Simulation summary

Crystal  Symmetry  System  Functional  Remark  Result
AlTa2C  P6_3/mmc  F bound to the Al vacancy, F coordination: 2 Al + 2 Ta, incl. E_f(V_Al) vs. elemental Al, F source: HF, H2 released  r2SCAN+rVV10 on rescaled r2SCAN geometries  not checked against measurements  energy of solution ΔE_sol (ZPE not included) 2.16 eV; energy of solution corrected for zero-point vibrations using r2SCAN frequencies 2.10 eV
AlF3 in the amorphous phase  -  top Al atom (originally bonded to 5 F) carrying 2 NH3, surface unit cell of 1.39 nm²  r2SCAN+rVV10  one site of one small amorphous model  QTAIM charge of the Al atom 2.61 e; net Bader charge of all ligands 0.11 e; displacement of the Al atom toward the vacuum 0.06 angstrom; minimum bond length of the Al atom to the surface 1.76 angstrom; CN of Al to the surface (remaining bonds, excluding ligands) 3
Al(N(CH3)2)2(Me-amd) adsorbed on Al/Cu-terminated θ-CuAl2(101)  -  Me-amd: N,N'-dimethylacetamidinate  r2SCAN+rVV10//rev-vdW-DF2  the same calculation in rev-vdW-DF2 missed its lab check on binding energies  Gibbs free energy change on adsorption (harmonic) at 200 °C and 10 Pa -0.67 eV; Gibbs free energy change on adsorption (harmonic) at 300 °C and 10 Pa -0.30 eV; Gibbs free energy change on adsorption (harmonic) at 400 °C and 10 Pa 0.07 eV
(101)-oriented alpha-cristobalite SiO2 with 4.9 Q3 Si-OH surface sites per nm²  -  band of the C-H stretch of CH bonded to two C and Mg (5 modes per cell) at the reacting site after the step O-SiMe3* + MgCp2 → O-Mg(C5H5)* + Si(C5H5)Me3 (earlier: SiMe3(NMe2) binds at O-H and loses NMe2 as HNMe2), 1.6 nm² supercell  r2SCAN+rVV10  such values missed their lab check in r2SCAN+rVV10; the product may have lower forms  ω_harm (lowest mode of the band) 3180 cm^-1; harmonic wave number of the uppermost mode in the band 3223 cm^-1
a-In–Ga–Zn–O with cation ratio In:Ga:Zn = 1:4:1  -  O atom (bonded to 2 Ga and 1 Zn; 3.55 Å from the defect) at an O vacancy holding one H (charge -1; as H on metal; the missing O was bonded to 1 In, 1 Ga and 1 Zn; nearest metals Ga at 1.5 Å, In at 1.8 Å, Zn at 2.3 Å, In at 3.4 Å and Ga at 3.6 Å)  r²SCAN  such values missed their lab check; a learned potential made the glass; metals trap two of the electrons, and in HSE06 such forms are almost never as stable as charge +1  nuclear quadrupole coupling constant C_Q of ¹⁷O 6.12 MHz; quadrupolar asymmetry parameter ηQ 0.37
amorphous In-Zn oxide (In:Zn = 1:5)  -  H atom (neighbours Zn at 1.68 Å (which has 3 O), In at 2.19 Å (4 O); nearest O at 2.73 and 2.93 Å) at an O vacancy holding two H (charge 0; as two H on metals; the missing O was bonded to 2 In and 2 Zn; nearest metals Zn at 1.9 Å, In at 2.2 Å, In at 2.5 Å, Zn at 2.7 Å and Zn at 3.6 Å)  r²SCAN  such values missed their lab check, which had only other elements; a learned potential made the glass  nuclear quadrupole coupling constant C_Q of ²H 0.047 MHz; quadrupolar asymmetry parameter ηQ 0.32
reaction Al(CH3)3* → Al(CH3)2* + CH3* on Al-terminated RuAl(100) precovered with 2.5 (EtCp) per nm²  -  1.61 nm² surface supercell  harmonic transition-state theory on RPBE//rev-vdW-DF2  the layer rearranges into a higher form than its reference, and a lower one may exist; an adsorbed state may be short-lived; the barrier may be far too high, as the path may not begin at the reactant's lowest pose; the saddle has no imaginary mode on a rigid slab; the search may have missed a lower arrangement of the layer  log10 of the site-normalized backward rate constant in s⁻¹ at unit coverages, 300 °C 11.4
•Si≡(Ge,O,Si) dangling bond near the interface of the HfO2/SiO2/Si0.5Ge0.5(001) stack with the Si0.5Ge0.5 strained to Si  -  0.7 Å into the Si0.5Ge0.5 from interface 1, the upper (001) face of Si0.5Ge0.5 against SiO2, total charge 0, reaction: Si• + NH3 → Si-NH2 + H  LC-ωPBE  one path at one site in one model; the molecule starts bonded to another atom; the released atom ends up bonded, not free; not checked against measurements  initial-state energy, EIS, with the lone neutral dangling bond and NH3 in the gas phase as the energy zero -1.76 eV
cobalt disilicide (CoSi2)  Fm-3m  Nb_Si, Δμi ≤ 0 and vacancy E_f ≥ 0 as the only bounds on the rich limits, no limits from other compounds  PBEsol on r2SCAN geometries  not checked against measurements  dissolution energy of Nb from bulk Nb (Co-rich) -0.12 eV; dissolution energy of Nb from bulk Nb (Si-rich) 0.75 eV
gas-phase dissociation La(OH)(OEt)2 → La(OH)(OEt) + OEt  -  -  r2SCAN-D4//ωB97X-D3(BJ)  not checked against measurements; a structure keeps a stray imaginary mode  D_0 4.36 eV
the gas-phase ligand exchange Nb(CH3O)5 + Zn(C2H5)2 → Nb(C2H5)(CH3O)4 + Zn(C2H5)(CH3O)  -  -  ωB97X-D3(BJ)  -  reaction entropy ΔSr (298 K, 1 bar) 9.2 J/(mol K); vibrational zero-point term in ΔrH 0.5 kJ mol⁻¹
metathesis reaction RuHCl(CO)3 + SiH4 → RuH2(CO)3 + SiH3Cl in the gas phase  -  -  PW6B95-D3(BJ)//ωB97X-D3(BJ)  not checked against measurements  298 K reaction enthalpy 8.1 kJ mol⁻¹
vacant As site close to the coherent, pseudomorphic In0.5Ga0.5As/InP(001) interface  -  distance into In0.5Ga0.5As from interface 1: 0.8 Å, first coordination shell of 1 Ga and 3 In  HSE  one site in one model; this method missed its lab check  isotropic HFCC (115In) of the atom with the largest spin population, charge state -2 3364.7 MHz
germanium (Ge)  -  nearest-neighbor F_i–V_Ge pair, at the measured lattice, charge -1, spin 1, about Cs symmetry, nucleus: Ge with 4 Ge at 2.45 Å, 2.45 Å from the atom with the most spin, mean of 2 alike  HSE  the ground state is unsure; probably depends on the cell's size  integrated spin magnetization in the atom's Voronoi volume 0.049 electrons; integrated s spin density inside the atomic PAW sphere 0.003 electrons; p-orbital spin population in the atom's PAW sphere 0.019 electrons; integrated d spin density inside the atomic PAW sphere 0.003 electrons
Al(CH3)2Cl adsorbed on Al-terminated γ-TiAl(110) precovered with 4.4 N(CH3)2 per nm²  -  1.37 nm² surface supercell  rev-vdW-DF2  -  Bader net charge Q_ads -0.02 e; ΔΦ_ads 0.22 eV; highest harmonic wavenumber of the adsorbate 3018 cm^-1
dimolybdenum carbide (Mo2C)  Pbcn  Cl bound to the C vacancy, Cl at a site neighboring 6 Mo  r²SCAN  -  Cl vibrational energy ħω (lowest of three modes, frozen host lattice) 35 meV; second-lowest of the three local vibrational mode energies of Cl (host atoms fixed) 45 meV; highest vibrational mode energy ħω of Cl (host atoms fixed) 47 meV
initially clean Mo(110) with 1.2 F atoms added per nm²  -  recoil ejection of F from the surface, 5.442 eV F recoil perpendicular to and away from the surface, outermost site, 3 F–Mo surface bonds, cell area 0.84 nm², 0 K, one run  r2SCAN molecular dynamics  the fragment may still share charge with the slab where its flight was stopped  rise in potential energy 7.44 fs into the simulation 0.82 eV; rise in potential energy 15.84 fs into the simulation 2.07 eV; rise in potential energy 24.03 fs into the simulation 2.95 eV; rise in potential energy 35.73 fs into the simulation 3.70 eV; rise in potential energy 49.63 fs into the simulation 4.08 eV; rise in potential energy 62.33 fs into the simulation 4.24 eV
monoclinic ZrO2  P21/c  Ga on Zr's site, net spin 2 μB at charge +1 and 1 μB at charge 0, in a metastable form at charge 0  HSE  the same atoms are lower as another defect  total mass-weighted distortion ΔQ (+1/0) 3.80 amu^½ Å; largest atom displacement on changing charge state, +1/0 0.37 angstrom
InGaZnO4 in a low-density amorphous state at 5.53 g/cm³  -  O atom (neighbours Zn at 1.98 Å (which has 4 O), In at 2.15 Å (6 O), In at 2.40 Å (6 O), In at 2.40 Å (5 O)), defect-free, melt-quenched sample 6, broadened by 1 eV, energy scale aligned to the experimental peak of ZnO  r2SCAN with a full core hole  not checked against measurements; a learned potential made the glass  O K-edge absorption cross section at the 1st of 2 peaks 1.03 Mb; maximum cross-section σ_max of O K-edge absorption peak 2 of 2 0.84 Mb
bare α-Al2O3(0001) slab  -  band of the symmetric Mo-F stretch of F bonded to Mo (mixed with the Al-O stretch of O bonded to three Al and Mo; one mode per cell) at the reacting site after the step MoF6 → MoF5* + F*, 1.4 nm² supercell  HSE06-D3(BJ)  such values missed their lab check in r2SCAN+rVV10; the product may have lower forms; less sure, as it couples to atoms that were held  ν̃_harm 719 cm^-1
cubic Y2O3  Ia-3  Fe on Y's site, in its lowest form at each charge  HSE  the supercell may bias an open shell's anisotropy; not checked against measurements  lowest principal value of the elastic dipole tensor for q = -1, EF = E_VBM (positive = expansive) -5.3 eV; P2 (principal elastic dipole components ordered P1 ≤ P2 ≤ P3, positive = expansive), q = -1, EF = E_VBM -4.4 eV; maximum principal elastic dipole, charge -1, EF − E_VBM = 0 (positive for expansion) -2.5 eV
a bilayer of GaSe-type GaInS2 (S-In-Ga-S from the bottom) on PtSe2 in AbC AccA stacking  -  sites lettered from the bottom, anions in capitals, strained to a common lattice  HSE06-D3(BJ) on r2SCAN+rVV10 geometries  not checked against measurements  potential step (top vacuum minus bottom vacuum) 509.2 mV
clean W(110)  -  band of the in-plane vibration of H bonded to three W (mixed with the up-and-down vibration of H bonded to three W; the higher in wavenumber of 2 such; one mode per cell) at the reacting site after the step aniline → NHPh* + H* (aniline dissociates at a bond to H), 1.1 nm² supercell  r2SCAN+rVV10  the product may have lower forms  band composition (share of the assigned motion) 63 %
a-In–Ga–Zn–O with cation ratio In:Ga:Zn = 2:3:1  -  O atom (bonded to 3 In and 1 Ga; 2.72 Å from the defect) at an O vacancy (charge 0; the missing O was bonded to 2 In and 2 Ga; nearest metals Ga at 1.6 Å, In at 2.0 Å, In at 2.2 Å, Ga at 2.2 Å and Zn at 3.5 Å)  HSE06 on r2SCAN geometries  such values missed their lab check; a learned potential made the glass  nuclear quadrupole coupling constant C_Q of ¹⁷O 0.47 MHz